Crystal; Symmetry; Case; Method; Remark; Result
trigonal InGa3Al2N6; P3m1; -; HSE06@PBE; -; computed smallest valence-to-conduction band gap at the same k-point 2.198 eV
hexagonal Pd6Ge2Si; P-6; -; PBEsol; -; V/N 14.5 Å³ per atom
rhombohedral BaFe2HfO6; R32; -; PBE; not the ground state; magnetization M 0.72 μB per atom
orthorhombic ordered Ge0.375Si0.625; Amm2; -; r2SCAN; -; effective mass of electrons 0.35 m0
trigonal Pt2Al3; P-3m1; on the lattice of Pt2Ga3; TPSS; -; D(E) averaged from about 0.2 eV below to about 0.2 eV above E_F 0.184 states/eV per atom
tetragonal Fe2NiB; I-4; +1.5% biaxial strain in the (001) plane, other dimensions held; PBEsol; -; "D(E) averaged from about 0.4 eV below to about 0.4 eV above E_F 0.903 states/eV per atom; electron spin polarization in an energy window around E_F -27.94 %; maximum local spin moment 2.031 μ_B; average in-plane stress (tensile positive) 7.663 GPa"
rhombohedral Li8TiO6; R-3; -; PBE; doubtful; effective mass of electrons 3.93 m0
indium(I) chloride; -; free-standing 2D crystal; PBEsol; -; "avg. NN distance r_NN 2.805 Å; vertical distance between the top and bottom atoms 3.446 Å; a 4.272 Å; mean bond length between the Cl site and its 5 nearest neighbours 3.031 Å"
SiSn; P63mc; -; GW (G0W0@PBE); -; computed smallest valence-to-conduction band gap at the same k-point 0.579 eV
monoclinic ordered Ga1.5Al0.5AsBi; Cm; -; PBE; -; formation energy per atom -0.13 eV per atom
trigonal SrCd2As2; P-3m1; -2.4% biaxial strain in the (0001) plane; PBEsol; -; V/N 24.3 Å³ per atom
Sr10Ge3Si3; F222; +3% biaxial strain in the (100) plane; PBE; doubtful; D(E) averaged from about 0.4 eV below to about 0.4 eV above E_F 0.436 states/eV per atom